Computed values

When adsorbed H$_{2}$O on rutile TiO$_{2}$(110) after fluorination to 5.2 terminal plus 5.2 bridging F per nm² (adsorbed without dissociation, 0.87/nm²) is calculated with r2SCAN+rVV10 (remark: the surface is metastable, as it has a lower form), the shortest O_ads–Ti_surf bond distance is 2.19 Å, the O-H(ads)···F hydrogen bond length (shortest, H···F) is 1.83 Å and the largest adsorption-induced change in O-H bond length is 0.015 Å.